Calculations on an O atom (bonded to 1 In and 2 Ga; 2.32 Å from the defect) at interstitial H (charge +1; as a hydroxyl; nearest metals Ga at 2.3 Å, Ga at 2.6 Å, In at 2.7 Å, Zn at 3.0 Å and Ga at 3.2 Å) in amorphous multicomponent oxide with In, Ga and Zn cations in a mole ratio of 1:4:1 with DFT-r2SCAN (remark: such values missed their lab check; a learned potential made the glass; the sign means little, as η is near 1) yield a ¹⁷O quadrupolar coupling constant C_Q of -4.83 MHz and an EFG asymmetry parameter η of 0.98.